Simulation summary

formula & symmetry & case & theory & formation energy from the elements [eV atom⁻¹] \\
\hline
titanium(III) oxybromide (TiOBr) & Pmmn & 2D form, 1 layer & rev-vdW-DF2 & -2.36 \\